First-principles data

| formula | system | method | remark | result |
|---|---|---|---|---|
| InGaZnO4 (amorphous) | In atom (bonded to 6 O at 2.11 to 2.33 Å), quenched structure 4, no defects | HSE06 on r2SCAN geometries | such values missed their lab check, which had only other elements; a learned potential made the glass | quadrupole coupling C_Q of ¹¹⁵In -160 MHz |
| Ge-doped tetragonal ZrO2 (P42/nmc) with 6.25% of the cation sites substituted | -1% biaxial strain relative to the polar phase's (001) plane, lowest-energy orientation for this phase, one Zr30Ge2O64 SQS cell | r2SCAN+rVV10 | - | density 6.084 g/cm³; effective polar phonon frequency 237 cm-1 |
| clean, distorted cubic TaN(100) surface | C atom (bonded to 2 C and O, and to Ta of the surface) of intact adsorbed hexafluoroacetylacetone (enol), θ = 0.65 nm⁻² | PBEsol ΔSCF on r2SCAN+rVV10 geometries | not checked against measurements; the thin slab distorts; the surface is metastable, as it has a lower form; the slab is probably too thin, so it may be 0.4 eV off | core-level C 1s binding-energy shift (relative to C bonded to O and 2 C in gaseous Hhfac, 1.31, 1.36 and 1.52 Å from its heavy neighbours, after adding the adsorbate-free surface's work function) -4.38 eV |
| bare C54-TiSi2(001) | C atom (bonded to 3 H and C; one of 2 alike) of intact adsorbed iPrOH, coverage 0.64 per nm² | PBEsol ΔSCF on r2SCAN+rVV10 geometries | its lab check passed, but had no case like this; the thin slab distorts; the surface is metastable, as it has a lower form; the hole is probably overscreened in this small cell | core-level C 1s binding energy (from the Fermi level, calibrated to one measured line) 286.06 eV |
| amorphous HfO2 with 6.7 OH per nm² | HfCl4 adsorbed on a full inhibitor layer of acetylacetone (enol) (bound by Hacac + OH* → C5H7O2* + H2O; 3.3 per nm²), 1.19 nm² cell | ωB97M-V//r2SCAN+rVV10 | not checked against measurements; one patch of a glass that a learned potential made; the adsorbed precursor has a lower state, perhaps behind a barrier | molecular adsorption energy (negative if bound) -0.75 eV |
| gas-phase reaction TeH(NHMe) → Te + MeNH2 | - | ωB97M-V//PBE0-D3(BJ) | not checked against measurements; spin-orbit coupling is treated only roughly | reaction enthalpy at 298 K 45.5 kJ/mol; Gibbs energy of reaction at 298 K and 1 bar 11 kJ/mol; Gibbs energy of reaction at 500 K and 1 bar -12 kJ/mol; Gibbs energy of reaction at 700 K and 1 bar -34 kJ/mol |
| amorphous Ga-Zn-O with Ga:Zn = 1:5 | Zn atom (neighbours O at 1.93, 1.94 and 2.00 Å; nearest metal Zn at 2.88 Å; 1.99 Å from the defect) at an O vacancy holding one H (charge 0; as H on metal; the missing O was bonded to 1 Ga and 3 Zn; nearest metals Ga at 1.7 Å, Zn at 2.0 Å, Zn at 2.0 Å, Zn at 2.2 Å and Zn at 3.1 Å) | r2SCAN | a learned potential made the glass; this form is never the stable one in HSE06 | net s spin on the atom (in its PAW sphere) 0.022 electrons; net p spin on the atom (in its PAW sphere) 0.037 electrons; net d spin on the atom (in its PAW sphere) 0.016 electrons |
| the reaction CCHCCHCHO* → CCHCCHCO* + H* on Ru(0001) | - | harmonic transition-state theory on r2SCAN+rVV10//rev-vdW-DF2 | the same calculation in rev-vdW-DF2 missed its lab check on barriers | log10 of the forward rate constant in s⁻¹ (200 °C) 12.7; log10 of the forward rate constant in s⁻¹ (300 °C) 12.7; log10 of the forward rate constant in s⁻¹ (400 °C) 12.8; log10 of the backward rate constant in s⁻¹ (300 °C, per site at unit coverages) 8.3 |
| bare Ir(111) surface | Cl atom (bonded to 3 Ir of the surface) of reacted HCl (split into Cl (on Ir) and H (on Ir)), θ = 0.98 nm⁻² | r2SCAN ΔSCF on r2SCAN+rVV10 geometries | not checked against measurements; other products may be lower | core-level Cl 2p3/2 binding-energy shift (relative to Cl bonded to H in gaseous HCl, after adding the adsorbate-free surface's work function) -3.03 eV; initial-state part of the Cl 2p3/2 shift (relative to Cl bonded to H in gaseous HCl, after adding the adsorbate-free surface's work function) 1.78 eV; final-state (screening) part of the Cl 2p3/2 shift (relative to Cl bonded to H in gaseous HCl, after adding the adsorbate-free surface's work function) -4.81 eV |
| Cr adatom on Mo(110) | - | r2SCAN+rVV10 | this method missed its lab check on barriers; functionals disagree on its spin | hopping diffusion barrier in the easiest direction 0.305 eV |
| gaseous CF3CFICF2 | - | ωB97M-V//ωB97X-D3(BJ) | not checked against measurements | adiabatic ionization energy 8.30 eV |
| amorphous phase of Ta2O5 | reaction Ta-O + HF → Ta-F + H-O of one molecule with one Ta-O bond, attack on the Ta of an TaO5 unit at one 2.06 Å bond chosen for a low saddle point, leaving O shared by 2 Ta with a bridging angle of 139° | r2SCAN+rVV10 | not checked against measurements; a learned potential made the glass; other bonds change too; the search is unsure in glasses with a metal | energy of the molecule beside the bond before it reacts (relative to the free gas and the empty glass) -0.44 eV |
| reaction of MoO2Cl2 with CH3OH to form MoO2(CH3O)Cl and HCl in the gas phase | - | PW6B95-D3(BJ)//ωB97X-D3(BJ) | the same calculation in ωB97M-V missed its lab check on activation energies | activation enthalpy at 298 K (from separated reactants, singlet path) 31.1 kJ/mol |
| a-InGaZnO (In:Ga:Zn = 3:1:2) | hydroxyl's O at interstitial H (charge +1) | LAK on r2SCAN geometries | such values missed their lab check; a learned potential made the glass; some sites aren't minima in HSE06; some sites include a lasting rearrangement of the glass | size of the quadrupole coupling C_Q of ¹⁷O (mean over 22 sites) 5.62 MHz; size of the quadrupole coupling C_Q of ¹⁷O (lowest of 22 sites) 2.82 MHz; size of the quadrupole coupling C_Q of ¹⁷O (highest of 22 sites) 7.15 MHz; scatter (1σ) of the size of the quadrupole coupling C_Q of ¹⁷O (over 22 sites) 1.06 MHz; size of the quadrupole coupling C_Q of ¹⁷O (mean over the 3 sites where it's bonded to 2 In) 5.80 MHz; size of the quadrupole coupling C_Q of ¹⁷O (mean over the 7 sites where it's bonded to 2 In and 1 Zn) 5.70 MHz |
| conversion of the ring species cyclo[C(CHCH2)CHCHCHCH]* to cyclo[C(CHCH)CHCHCHCH]* with release of H* onto Rh(111) | - | rev-vdW-DF2 | this method missed its lab check | activation barrier from the adsorbed reactant 0.54 eV |
| a-InGaZnO (In:Ga:Zn = 1:3:2) | Zn atom (with a share of the trapped electrons; neighbours O at 1.96, 2.00 and 2.04 Å; nearest metal Ga at 2.46 Å; 1.52 Å from the defect) at an O vacancy (charge 0; the missing O was bonded to 1 In, 1 Ga and 2 Zn; nearest metals Ga at 1.5 Å, Zn at 1.5 Å, Zn at 2.3 Å, In at 2.7 Å and Ga at 3.4 Å) | r2SCAN | not checked against measurements; a learned potential made the glass; with the core hole its sign may differ | initial-state Zn 1s binding-energy shift (relative to its element's mean in the defect-free film) 0.58 eV; initial-state Zn 1s binding-energy shift (relative to the same atom without the defect) 0.81 eV |